Calculated properties

WFe2Ni5 intermetallic [I4/mmm]; r2SCAN meta-GGA; DOS within ~0.2 eV of EF: 0.695 states/eV per atom; spin polarization near the Fermi level: -42.86 %; GH: 95.79 GPa; Young's modulus (Voigt–Reuss–Hill average): 251.3 GPa; elastic tensor component C11: 386.8 GPa; elastic tensor component C12: 95.83 GPa
Cu2InBi intermetallic [Pmm2]; PET-OMat-S (machine-learned potential) (remark: without LO-TO splitting); ω_max(Γ): 164 cm⁻¹
MgCuZn2Se4 [I-42m]; DFT (PBEsol); DOS within ~0.2 eV of EF: 0.621 states/eV per atom
Te (tellurium) [Pm-3m]; HSE06 hybrid DFT; DOS within ~0.2 eV of EF: 0.522 states/eV per atom; ⟨vF⟩: 16.93 10⁵ m/s
Ni2SnCuIn2 intermetallic [P3m1]; vdW-DF2 (remark: doubtful: it includes the strain energy of another functional's geometry); formation energy per atom: 0.2 eV/atom
face-centered cubic argon; SCAN+rVV10; average electron effective mass: 0.53 m₀ [experiment: electron mass = 0.5 m_e (solid, from Wannier series of Xe impurity, impurity exciton spectra)]
CrCo3 intermetallic [Pmmn]; r2SCAN meta-GGA (remark: doubtful); cell volume per atom: 11 Å^3/atom
BaSrCo4O8 [P-3], +1.5% uniaxial strain along [0001]; r2SCAN meta-GGA; magnetization M: 0.0 Bohr magnetons per atom
LaPt2Pb2 intermetallic [P4/nmm]; DFT (PBEsol); cell volume per atom: 24 Å^3/atom
Pt3Ir2Co5 intermetallic [P3m1], (0001) biaxial strain, ε = +1.5%; PET-OMat-S (machine-learned potential); energy relative to the unstrained structure: 7.855 meV/atom; average in-plane normal stress (+ tensile, − compressive): 6.072 GPa
LaPtPb2 intermetallic [P4/nmm]; WC; DOS within ~0.2 eV of EF: 0.377 states/eV per atom
MoMnFeZn intermetallic [F-43m], (001)-plane biaxial strain: -4.5%, cell clamped out of plane; DFT (PBEsol); mean nearest-neighbor separation: 2.432 angstrom; shortest bond length from Mn to its first coordination sphere: 2.432 angstrom; first-shell Mn bond distance (max.): 2.432 angstrom